Calculated properties

compound  space group  case  functional  remark  defect formation energy [eV]
trigonal titanium molybdenum selenide TiMo2Se6  P3m1  neutral vacancy on the selenium sublattice (V_Se) (site 3 of 6), 36-atom supercell, elemental reference states  rVV10  -  3.01
trigonal Ti3VC2P2  P3m1  neutral vacancy on the carbon sublattice (v_C) (next to 6 Ti), 32-atom supercell, elemental reference states  DFT-r2SCAN  -  2.69
trigonal Cd6S2SeTe3  P3m1  neutral antisite selenium on the tellurium sublattice (Se_Te) (site 1 of 3), 36-atom supercell, elemental reference states  SevenNet-l3i5 (machine-learned potential)  -  -0.39
TlSe-type InGaSe2  -  neutral vacancy on the indium sublattice (V_In), 32-atom supercell, elemental reference states  DFT-HSE06  doubtful: it includes the strain energy of another functional's geometry  1.10